Task: estimate the DFT-PBEsol result for MgScZn in P-62m.
Answer: density ρ 3.862 g/cm^3, mean NN distance 2.770 Å, lattice constant a 7.504 Å, lattice parameter c 3.561 Å and mean distance between the scandium site and the 15 closest atoms 3.240 Å

Q: What does DFT-r2SCAN give for orthorhombic Zr$_{2}$Ag$_{3}$Ge in Pmm2, orthorhombic?
A: The density ρ is 8.669 g/cm^3, the mean NN distance is 2.768 Å, the lattice constant a is 2.984 Å, the lattice parameter b is 4.652 Å, the lattice parameter c is 7.986 Å and the mean distance between the silver site and the 3 closest atoms is 2.678 Å.

Task: estimate the DFT-r2SCAN result for rhombohedral TiNb$_{2}$GaC$_{3}$ in R3m, rhombohedral.
Answer: density ρ 6.609 g/cm^3, mean NN distance 2.125 Å, lattice constant a 3.175 Å, lattice parameter c 29.31 Å and mean distance between the gallium site and the 6 closest atoms 2.248 Å

Task: estimate the DFT-PBEsol result for tetragonal La$_{5}$PdSn$_{2}$ in I4/mmm, tetragonal.
Answer: density ρ 7.711 g/cm^3, mean NN distance 3.364 Å, lattice constant a 7.014 Å, lattice parameter c 9.091 Å, mean Pd–neighbor distance (12 nearest neighbors) 3.411 Å and mean La–neighbor distance (12 nearest neighbors) 3.411 Å

Task: estimate the DFT-r2SCAN result for trigonal TaMo$_{2}$SiC$_{4}$ in P3m1, trigonal.
Answer: density ρ 7.595 g/cm^3, mean NN distance 1.978 Å, lattice constant a 3.422 Å, lattice parameter c 9.678 Å and mean distance between the tantalum site and the 4 closest atoms 2.084 Å

Task: estimate the DFT-r2SCAN result for orthorhombic Mn$_{2}$ZnGaGe$_{2}$ in Cmcm, orthorhombic.
Answer: density ρ 7.224 g/cm^3, mean NN distance 2.511 Å, lattice constant a 5.478 Å, lattice parameter b 11.94 Å, lattice parameter c 5.487 Å and mean Ga–neighbor distance (9 nearest neighbors) 2.660 Å

Task: estimate the DFT-r2SCAN result for IrNi2ZnB in P4/mmm.
Answer: density ρ 11.00 g/cm^3, mean NN distance 2.084 Å, lattice constant a 3.814 Å, lattice parameter c 4.005 Å and mean distance between the zinc site and the 12 closest atoms 2.742 Å

Task: estimate the DFT-r2SCAN result for trigonal Ca$_{2}$GeTe$_{3}$ in P-3m1, trigonal.
Answer: density ρ 4.800 g/cm^3, mean NN distance 3.112 Å, lattice constant a 4.427 Å, lattice parameter c 10.92 Å and mean distance between the germanium site and the 6 closest atoms 3.056 Å

Task: estimate the r²SCAN+D3(BJ) result for monoclinic NbV$_{3}$S$_{10}$ in Pm, monoclinic.
Answer: density ρ 3.212 g/cm^3, mean NN distance 2.175 Å, lattice constant a 7.710 Å, lattice parameter b 4.515 Å, lattice parameter c 8.423 Å and conventional-cell β 93.13 deg

Task: estimate the DFT-r2SCAN result for orthorhombic HfTaPt$_{4}$ in Cmmm, orthorhombic.
Answer: density ρ 18.98 g/cm^3, mean NN distance 2.753 Å, mean Hf–neighbor distance (10 nearest neighbors) 2.805 Å and mean Ta–neighbor distance (10 nearest neighbors) 2.800 Å

Q: What does DFT-PBEsol give for monoclinic YCuSnSeS$_{2}$ in Cc, monoclinic?
A: The density ρ is 5.405 g/cm^3, the mean NN distance is 2.469 Å, the lattice constant a is 3.907 Å, the lattice parameter b is 12.91 Å, the lattice parameter c is 10.09 Å and the conventional-cell β is 90.20 deg.

Task: estimate the DFT-r2SCAN result for Ga3AlO6 in R-3.
Answer: density ρ 5.738 g/cm^3, mean NN distance 1.894 Å, lattice constant a 8.246 Å, lattice parameter c 9.795 Å and mean Al–neighbor distance (6 nearest neighbors) 1.887 Å

Q: What does DFT-r2SCAN give for rhombohedral Lu$_{2}$YBiO$_{6}$ in R3, rhombohedral (remark: doubtful: two programs disagree under PBEsol)?
A: The density ρ is 8.544 g/cm^3 and the lattice parameter c is 14.93 Å.

Q: What does DFT-HSE06 give for Sc2S3 in C2/m?
A: The density ρ is 2.900 g/cm^3, the mean NN distance is 2.510 Å, the lattice constant a is 13.86 Å, the lattice parameter b is 3.718 Å, the lattice parameter c is 8.587 Å and the conventional-cell β is 105.5 deg.
Experimentally, Sc2S3 (Fddd) has a density of 2.91 g/cm³.

Task: estimate the DFT-r2SCAN result for rhombohedral CaNbP$_{2}$ in R-3m, rhombohedral.
Answer: density ρ 4.179 g/cm^3, mean NN distance 2.633 Å, lattice constant a 3.670 Å, lattice parameter c 19.92 Å and mean distance between the niobium site and the 6 closest atoms 2.569 Å

Task: estimate the DFT-PBEsol result for tetragonal NbRuCo$_{2}$ in P4/mmm, tetragonal.
Answer: density ρ 10.35 g/cm^3, mean NN distance 2.603 Å, lattice constant a 3.691 Å, lattice parameter c 3.671 Å and mean distance between the niobium site and the 12 closest atoms 2.605 Å

Q: What does DFT-r2SCAN give for tetragonal Hf$_{2}$N$_{2}$O in I4/mmm, tetragonal?
A: The density ρ is 7.703 g/cm^3, the mean NN distance is 2.021 Å, the lattice constant a is 3.991 Å, the lattice parameter c is 10.85 Å and the mean distance between the hafnium site and the 5 closest atoms is 2.100 Å.

Q: What does DFT-r2SCAN give for Ni3InSi2 in P6/mmm?
A: The density ρ is 6.968 g/cm^3, the mean NN distance is 2.388 Å, the lattice constant a is 5.093 Å, the lattice parameter c is 3.682 Å and the mean distance between the indium site and the 6 closest atoms is 2.546 Å.

Q: What does DFT-PBEsol give for rhombohedral Sn$_{4}$GeSe$_{5}$ in R-3m, rhombohedral?
A: The density ρ is 6.185 g/cm^3, the mean NN distance is 2.923 Å, the lattice constant a is 4.148 Å, the lattice parameter c is 50.94 Å and the mean distance between the selenium site and the 6 closest atoms is 2.937 Å.

Task: estimate the DFT-r2SCAN result for orthorhombic MnNi$_{5}$ in Cmmm, orthorhombic.
Answer: density ρ 8.800 g/cm^3, mean NN distance 2.464 Å, lattice constant a 3.524 Å, lattice parameter b 10.58 Å, lattice parameter c 3.527 Å and mean distance between the nickel site and the 12 closest atoms 2.491 Å

Q: What does DFT-r2SCAN give for monoclinic K$_{3}$Al$_{2}$GaSb$_{3}$H$_{3}$ in Cm, monoclinic?
A: The density ρ is 3.246 g/cm^3, the mean NN distance is 2.180 Å, the lattice constant a is 7.527 Å, the lattice parameter b is 13.04 Å, the lattice parameter c is 6.830 Å and the conventional-cell β is 111.6 deg.

Q: What does DFT-r2SCAN give for tetragonal Si$_{13}$C in I-4m2, tetragonal?
A: The density ρ is 2.409 g/cm^3, the mean NN distance is 2.280 Å, the lattice constant a is 3.740 Å, the lattice parameter c is 37.18 Å and the mean distance between the silicon site and the 4 closest atoms is 2.311 Å.

Q: What does DFT-PBEsol give for rhombohedral B$_{2}$NAs in R3m, rhombohedral?
A: The density ρ is 4.774 g/cm^3, the mean NN distance is 1.717 Å, the lattice constant a is 3.007 Å, the lattice parameter c is 29.47 Å and the mean distance between the arsenic site and the 4 closest atoms is 1.957 Å.

Q: What does DFT-r2SCAN give for monoclinic AgAlSiTe$_{2}$Se$_{2}$ in C2, monoclinic?
A: The density ρ is 4.872 g/cm^3, the mean NN distance is 2.444 Å, the lattice constant a is 8.451 Å, the lattice parameter b is 10.74 Å, the lattice parameter c is 5.928 Å and the conventional-cell β is 133.1 deg.